Q: What does r2SCAN with HSE06 band edges give for NbN on 6H-SiC(0001) (remark: this method failed its lab check)?
A: The electron barrier is 1.24 eV and the hole barrier is 1.67 eV.

Q: What does r2SCAN with HSE06 band edges give for HfSi2 on Si(001), with segregated Mo (remark: this method failed its lab check)?
A: The electron barrier is 0.31 eV and the hole barrier is 0.80 eV.

Task: estimate the r2SCAN with HSE06 band edges result for Mo2C on β-Ga2O3(001) (remark: this method failed its lab check).
Answer: electron barrier -0.02 eV and hole barrier 4.21 eV

Task: estimate the r2SCAN with HSE06 band edges result for iridium monosilicide on silicon(001) (remark: this method failed its lab check).
Answer: electron barrier 0.65 eV and hole barrier 0.47 eV
Measurements on IrSi on Si find a Schottky barrier for electrons of 0.93 eV (n-type) and a Schottky barrier for holes of 0.13 eV (p-type).

Q: What does r2SCAN+rVV10 with HSE06 band edges give for Cu(111) on ThO2(110) (fluorite structure)?
A: The electron barrier is 3.21 eV.

Q: What does r2SCAN with HSE06 band edges give for HfGa3 on H-terminated diamond(001) (remark: this method failed its lab check)?
A: The electron barrier is 5.01 eV and the hole barrier is 0.29 eV.

Task: estimate the r2SCAN with hybrid band edges result for a-Al0.9Be0.1O1.24N0.14/gallium nitride (remark: a learned potential made the glass; this method failed a lab check: barrier for electrons).
Answer: electron barrier 2.206 eV

Task: estimate the r2SCAN with HSE06 band edges result for Ni2Ga3 on 6H-SiC(000-1) (remark: this method failed its lab check).
Answer: electron barrier 1.30 eV and hole barrier 1.61 eV

Task: estimate the r2SCAN+rVV10 with HSE06 band edges result for Fm-3m YH2(111) on Fm-3m Rb2O(111) (remark: this method failed a lab check: a barrier's change between two metals on one substrate).
Answer: electron barrier 2.01 eV and hole barrier 0.74 eV

Q: What does r2SCAN+rVV10 with HSE06 band edges give for calcium dialuminate (110) covered by tetragonal molybdenum dioxide (101) (remark: this method failed a lab check: a barrier's change between two metals on one substrate)?
A: The electron barrier is 2.25 eV and the hole barrier is 3.63 eV.

Task: estimate the r2SCAN+rVV10 with HSE06 band edges result for Al3Sc(111) on CaF2(110) (fluorite structure).
Answer: electron barrier 3.49 eV

Q: What does r2SCAN+rVV10 with HSE06 band edges give for RbTbSe2(10-14) covered by chromium(110) (remark: this method failed a lab check: a barrier's change between two metals on one substrate; 4f levels left out)?
A: The electron barrier is 0.42 eV and the hole barrier is 2.12 eV.

Q: What does r2SCAN+rVV10 with HSE06 band edges give for barium nickelate (11-20) covered by tungsten disilicide (001) (remark: this method failed a lab check: a barrier's change between two metals on one substrate)?
A: The electron barrier is 0.37 eV and the hole barrier is 2.83 eV.

Q: What does r2SCAN+rVV10 with HSE06 band edges give for Te4O9(0001) covered by NbRh3(111) (remark: this method failed a lab check: a barrier's change between two metals on one substrate)?
A: The electron barrier is 1.01 eV and the hole barrier is 2.61 eV.

Q: What does r2SCAN with HSE06 band edges give for HfRh3 on cadmium telluride (110) (remark: this method failed its lab check)?
A: The electron barrier is 0.22 eV and the hole barrier is 1.03 eV.

Task: estimate the r2SCAN with HSE06 band edges result for RuGa on H-terminated diamond(001) (remark: this method failed its lab check).
Answer: electron barrier 4.93 eV and hole barrier 0.37 eV

Q: What does r2SCAN with HSE06 band edges give for NbGe2 on SiGe(110)?
A: The electron barrier is 0.66 eV and the hole barrier is 0.38 eV.

Q: What does r2SCAN with HSE06 band edges give for AgZn on α-Ga2O3(0001) (remark: this method failed its lab check)?
A: The electron barrier is 1.05 eV and the hole barrier is 3.57 eV.

Q: What does r2SCAN+rVV10 with HSE06 band edges give for tin monosulfide monolayer on a titanium(0001) electrode (remark: the sheet didn't stay whole; this method failed a lab check: a barrier's change between two contacts, against spectra)?
A: The electron barrier is 1.034 eV and the hole barrier is 1.104 eV.

Task: estimate the r2SCAN with HSE06 band edges result for trimolybdenum silicide on silicon(111), with As segregated at the interface (remark: this method failed its lab check).
Answer: electron barrier 0.89 eV and hole barrier 0.23 eV

Task: estimate the r2SCAN+rVV10 with HSE06 band edges result for potassium hexachloroplatinate (100) covered by Nb4N5(001) (remark: this method failed a lab check: a barrier's change between two metals on one substrate).
Answer: electron barrier 0.49 eV and hole barrier 2.44 eV

Q: What does r2SCAN with HSE06 band edges give for erbium on InAlP2(001) (remark: this method failed a lab check: a barrier's change between two contacts on one III–V crystal; this method failed a lab check: a barrier's change between two nitrides or other such compounds on Si or Ge; 4f levels left out)?
A: The electron barrier is 0.66 eV and the hole barrier is 1.57 eV.

Q: What does r2SCAN+rVV10 with HSE06 band edges give for rhombohedral alumina(0001) covered by YbPd(111) (remark: this method failed a lab check: a barrier's change between two metals on one substrate)?
A: The electron barrier is 3.76 eV and the hole barrier is 4.44 eV.

Q: What does r2SCAN+rVV10 with HSE06 band edges give for Im-3m Nb(110) on Ia-3 Lu2O3(110) (remark: this method failed a lab check: a barrier's change between two metals on one substrate)?
A: The electron barrier is 1.42 eV and the hole barrier is 4.30 eV.